Calculated properties

r2SCAN+rVV10 predicts that the band of the bend of OH bonded to Si (mixed with the Si-O stretch of OH bonded to Si; motion of the slab's own bonds; the lower in wavenumber of 2 such; 2 modes per cell) at the reacting site before the step Zn-O-H* + HfCl4 → Zn-O-HfCl3* + HCl (earlier: ZnMe2 binds at O-H and loses Me as CH4, then H2O replaces the grafted group's Me with OH, releasing CH4) on hydroxylated α-cristobalite SiO2(101) (single silanols, 4.9 OH/nm²) (1.6 nm² cell) has a share of the named motion in the band of 61 %.
r2SCAN+rVV10 gives the band of the skeletal bend at N bonded to two C and two Ru (mixed with the rock of CH3 bonded to N; the higher in wavenumber of 2 such; one mode per cell) at the reacting site before the step SiMe3* → SiMe2* + Me* (earlier: SiMe3(NMe2) dissociates at its bond to NMe2) on bare Ru(0001) (1.0 nm² cell) a share of the named motion in the band of 52 %.
r2SCAN+rVV10 predicts that the band of the torsion of CH3 bonded to N (one mode per cell) at the reacting site after the step SiMe3(NMe2) → SiMe3* + NMe2* on Mo(110), with half a layer of O in threefold hollows (2×1) (1.1 nm² cell) (remark: the product may have lower forms) has a share of the named motion in the band of 46 %.
r2SCAN+rVV10 predicts that the band of the Si-Si stretch of SiH bonded to two Cl and Si (mixed with the motion of the slab's own bonds; symmetric Si-Cl stretch of Cl bonded to Si; one mode per cell) at the reacting site after the step SiHCl3(g) → SiHCl2* + Cl* (at two neighbouring top atoms (bare Si and bare Si)) on (111)-oriented silicon with hydrogen surface termination outside the reaction site (1.2 nm² cell) (remark: the product may have lower forms; less sure, as it couples to atoms that were held) has a share of the named motion in the band of 39 %.
r2SCAN+rVV10 predicts that the band of the antisymmetric Hf-O stretch of O bonded to three Hf and Si (mixed with the skeletal bend at Si bonded to three Cl and two O; one mode per cell) at the reacting site after the step O-H* + SiCl4 → O-SiCl3* + HCl on hydroxylated monoclinic HfO2(-111), with 2.3 terminal OH and 2.3 bridging OH per nm² (1.3 nm² cell) (remark: the product may have lower forms; less sure, as it couples to atoms that were held) has a share of the named motion in the band of 42 %.
r2SCAN+rVV10 predicts that the band of the skeletal bend at C bonded to O and Ru (mixed with the skeletal bend at Ru bonded to six C and O; the lower in wavenumber of 2 such; one mode per cell) at the reacting site after the step Ru(chd)(CO)3 → Ru(chd)(CO)2* + CO (chd = 1,3-cyclohexadiene) on hydroxylated α-Al2O3(0001), with 15.3 bridging OH per nm² (1.4 nm² cell) (remark: the product may have lower forms; less sure, as it couples to atoms that were held) has a share of the named motion in the band of 43 %.
r2SCAN+rVV10 gives the band of the Mo-C stretch of C bonded to Mo and O (mixed with the torsion of NH2 bonded to Si; the lower in wavenumber of 2 such; one mode per cell) at the reacting site after the step Mo(CO)6 → Mo(CO)5* + CO on β-Si3N4(0001) with 6.0 NH2 and 6.0 NH per nm² (1.5 nm² cell) (remark: the product may have lower forms; less sure, as it couples to atoms that were held) a share of the named motion in the band of 68 %.
r2SCAN+rVV10 gives the band of the skeletal bend at CH bonded to Al and two C (mixed with the skeletal bend at CH bonded to two C; one mode per cell) at the reacting site after the step RuCp2 → Ru(C5H5)* + C5H5* on pristine Al(111) slab (1.1 nm² cell) (remark: the product may have lower forms) a share of the named motion in the band of 54 %.